| Crystal | System | Theory | Result |
|---|---|---|---|
| corundum (Al<sub>2</sub>O<sub>3</sub>) | molybdenum in an interstitial position (Mo<sub>i</sub>), q = +1, S = 1/2, approximately C<sub>i</sub> symmetry | DD-PBE0 on HSE06 geometries | total spin population on the Al atoms 0.03 electrons; total spin population on the Mo atoms 0.77 electrons; total spin population on the O atoms 0.20 electrons |
| wurtzite AlN | substitutional zinc impurity at the aluminum site complexed with a substitutional magnesium impurity at the aluminum site (Zn<sub>Al</sub>–Mg<sub>Al</sub>), charge state 0, S = 1, approximately Cs symmetry | DD-PBE0 on HSE06 geometries | total spin population on the Al atoms 0.00 electrons; total spin population on the Mg atoms 0.01 electrons; total spin population on the N atoms 1.89 electrons; total spin population on the Zn atoms 0.10 electrons |